Ru2TcGa (space group Fm-3m, #225), (311) surface plane
functional: DFT-r2SCAN
work function: 4.43 eV

HgZn$_2$Te$_3$ (space group Cc)
functional: DFT-HSE06
calculated band gap: 1.33 eV

ScVTe$_2$O$_8$ (space group P2$_1$/c)
functional: r2SCAN+rVV10
density: 4.87 g/cm³
energy above competing phases: -6 meV/atom
cohesive energy: 5.24 eV/atom
measured: density 4.742 g/cm³ (calculated from unit cell)

CuMnVO4 (space group Cmcm), gap: HSE06, wavelength: 589, thickness: 500
functional: r2SCAN+U with independent particles and HSE06's gap
spread of the onset of absorption between polarisations: 0.17 eV
absorption coefficient at 589 nm: 0.00 per μm
limiting solar efficiency of a film 500 nm thick: 11.5 %
electronic permittivity by independent particles: 5.79

CaSb$_2$Te$_4$(0001) surface (space group R-3m)
functional: DFT-r2SCAN
ionization potential: 5.32 eV

PtPb$_2$(110) surface (space group I4/mcm)
functional: DFT-r2SCAN
work function: 3.88 eV

zinc blende BeSe (space group F-43m), temperature: 300
functional: Boltzmann equation in PET-MAD, on a structure that the potential relaxed and DFT didn't
share of the lattice thermal conductivity that is tunnelling between modes at 300 K by the Boltzmann equation in a learned potential: 0.49 %
share of the heat-carrying phonons' scattering that is by four-phonon collisions at 300 K by the Boltzmann equation in a learned potential: 8.5 %
free path beyond which half of the heat is carried at 300 K by the Boltzmann equation in a learned potential: 133.6 nm
lattice thermal conductivity along a at 300 K by the Boltzmann equation in a learned potential: 103.43 W/(m K)
lattice thermal conductivity along b at 300 K by the Boltzmann equation in a learned potential: 103.43 W/(m K)
lattice thermal conductivity along c at 300 K by the Boltzmann equation in a learned potential: 103.43 W/(m K)

BaGe2O5 (space group Cmce)
functional: DFT-r2SCAN
volume: 12.3 Å³ per atom

Cs$_2$PtI$_4$ (space group P4/mmm)
functional: G0W0 from r2SCAN (with r2SCAN's spin-orbit coupling added)
calculated least direct gap by G0W0 with spin-orbit coupling: 3.07 eV
calculated excess of the least direct gap over the band gap by G0W0 with spin-orbit coupling: 0.00 eV

Cu$_2$ZnSiSe$_2$S$_2$ (space group Pmn2$_1$)
functional: DFT-r2SCAN
static dielectric constant: 9.5

Ba$_3$VO$_6$ (space group Cmc2$_1$)
functional: DFT-r2SCAN
density: 4.69 g/cm³
energy above competing phases: 99 meV/atom
cohesive energy: 5.59 eV/atom

Hf6C5 (space group C2/m)
functional: DFT-r2SCAN
plasma energy in r2SCAN: 3.83 eV
resistivity at 300 K of a square wire 8 nm wide in r2SCAN: 29.6 μΩ cm
phonon-limited resistivity at 77 K by Ziman's formula: 1.58 μΩ cm
Drude lifetime of the electrons at 300 K in r2SCAN: 19.4 fs
rise of the phonon-limited resistivity with temperature at 300 K in r2SCAN: 0.482 % per K
ratio of the highest to the lowest resistivity by direction in r2SCAN: 1.44

CrSnAsO$_6$ (space group P4$_2$nm)
functional: r2SCAN+U
formation energy: -1.85 eV per atom

Tl2Ag2SnTe4 (space group P2/c)
functional: DFT-HSE06
calculated least direct gap: 0.21 eV

SrMg$_4$Ge$_3$ (space group P4/mmm)
functional: DFT-r2SCAN
shear modulus: 43 GPa
Young's modulus: 102 GPa

AgCdAlTe$_3$ (space group I-42d)
functional: r2SCAN+rVV10
volume: 31.6 Å³ per atom